At the LAK on r2SCAN geometries level, an O atom (bonded to 2 In and 1 Ga; 3.63 Å from the defect) at an O vacancy (charge +2; the missing O was bonded to 4 In; nearest metals In at 2.2 Å, In at 2.4 Å, In at 2.5 Å, In at 2.5 Å and In at 3.0 Å) in In-Ga-Zn oxide (amorphous, 3:2:1 metal atomic ratio) (remark: such values missed their lab check; a learned potential made the glass; the sign means little, as η is near 1) shows an electric quadrupole coupling constant C_Q of the O-17 nucleus of 5.01 MHz.
According to RPBE//r2SCAN+rVV10, the removal of one surface atom as GeF4(g) on initially bare rutile-phase GeO2(110) with O replaced by F (2 F per O) at an areal density of 8.4 O nm⁻² (cell area 1.07 nm²) (remark: not checked against measurements; an upper bound; sensitive to the slab's thickness) has a minimum removal energy over the sites sampled, any ligands coming from the surface of -0.13 eV.